{"formula": "Tl2AgRhCl6 (thallium silver rhodium chloride)", "sg": "Fm-3m", "xc": "OFR2", "remark": "doubtful", "hole mass (harmonic mean over directions) [m_e]": 2.749}
{"formula": "NaBa2O6At", "sg": "Fm-3m", "xc": "GGA-PBEsol", "remark": "doubtful", "hole mass (harmonic mean over directions) [m_e]": 1.552}
{"formula": "B3AlNP3", "sg": "Amm2", "xc": "GGA-PBEsol", "remark": "doubtful: the gap is so narrow that the bands may be inverted", "hole mass (harmonic mean over directions) [m_e]": 0.324}
{"formula": "NaYSSe", "sg": "R3m", "xc": "MGGAC", "hole mass (harmonic mean over directions) [m_e]": 0.632, "median energy of the optical transitions [eV]": 6.981}
{"formula": "BaSrYVO6", "sg": "I-4", "xc": "r²SCAN", "remark": "doubtful: two programs disagree under PBEsol", "hole mass (harmonic mean over directions) [m_e]": 2.100}
{"formula": "C5H9I4Hg2NO2", "sg": "P1", "xc": "LDA", "remark": "doubtful", "hole mass (harmonic mean over directions) [m_e]": 1.908}
{"formula": "ordered Si0.5Sn0.5", "sg": "F-43m", "case": "-0.75% biaxial strain in the (111) plane", "xc": "PBEsol+SOC", "hole mass (harmonic mean over directions) [m_e]": 0.077}
{"formula": "Rb2Ag2HfS4 (rubidium silver hafnium sulfide)", "sg": "C222", "xc": "r²SCAN", "hole mass (harmonic mean over directions) [m_e]": 0.871, "shear modulus (Hill average) [GPa]": 12.10, "Young's modulus (Hill average) [GPa]": 31.30, "Poisson's ratio (Hill average)": 0.294, "longitudinal speed of sound in a polycrystal [km/s]": 2.992}
{"formula": "layered hexagonal MgMoN2", "xc": "LDA", "hole mass (harmonic mean over directions) [m_e]": 0.411}
{"formula": "Na4GaI5 (sodium gallium iodide)", "sg": "C2/m", "xc": "GGA-PBEsol", "hole mass (harmonic mean over directions) [m_e]": 0.996}
{"formula": "Mg2PbBe2Te5 (magnesium lead beryllium telluride)", "sg": "R3m", "xc": "GGA-PBEsol", "hole mass (harmonic mean over directions) [m_e]": 0.718}
{"formula": "C2H6Mg", "sg": "P21/c", "xc": "HSE06+D3", "remark": "doubtful", "hole mass (harmonic mean over directions) [m_e]": 1.953}
{"formula": "CdGa4P4Se", "sg": "R3m", "xc": "GGA-PBEsol", "hole mass (harmonic mean over directions) [m_e]": 0.225}
{"formula": "LiNaAl2Se4", "sg": "I-42m", "xc": "GGA-PBEsol", "hole mass (harmonic mean over directions) [m_e]": 1.123, "shear modulus (Hill average) [GPa]": 9.90, "Young's modulus (Hill average) [GPa]": 27.44, "elastic constant C11 [GPa]": 51.50, "elastic constant C12 [GPa]": 43.90}
{"formula": "C12H10CuN12", "sg": "P-1", "case": "+1.5% biaxial strain in the (001) plane", "xc": "r2SCAN+D4", "remark": "doubtful", "hole mass (harmonic mean over directions) [m_e]": 2.813}
{"formula": "K4Li2AlGaP4", "sg": "I222", "case": "at 2 GPa", "xc": "HSE", "remark": "doubtful", "hole mass (harmonic mean over directions) [m_e]": 0.994}
{"formula": "Ga7N2P5", "sg": "I-4m2", "xc": "r²SCAN", "hole mass (harmonic mean over directions) [m_e]": 0.228}
{"formula": "Be2Zn3Se2Te3", "sg": "R3m", "xc": "SCAN", "hole mass (harmonic mean over directions) [m_e]": 0.296}
{"formula": "Al2SSe2", "sg": "I41md", "case": "-3.6% uniaxial strain along [110]", "xc": "MGGAC", "hole mass (harmonic mean over directions) [m_e]": 0.743}
{"formula": "C3H20N4O10", "sg": "Fmm2", "xc": "r2SCAN+D3(BJ)", "remark": "doubtful", "hole mass (harmonic mean over directions) [m_e]": 5.787}
{"formula": "C7H5As", "sg": "Pc", "xc": "r2SCAN+D3(BJ)", "remark": "doubtful", "hole mass (harmonic mean over directions) [m_e]": 1.695}
{"formula": "C2F6Hg2O6S2", "sg": "P-1", "case": "at 1.5 GPa", "xc": "HSE06+D3(BJ)", "remark": "doubtful", "hole mass (harmonic mean over directions) [m_e]": 5.409}
{"formula": "MgHF", "sg": "Pmn21", "xc": "r²SCAN", "hole mass (harmonic mean over directions) [m_e]": 1.335, "median energy of the optical transitions [eV]": 9.702}
{"formula": "C4H5BrN2O", "sg": "P-1", "case": "-3% biaxial strain in the (001) plane", "xc": "TASK", "hole mass (harmonic mean over directions) [m_e]": 3.154}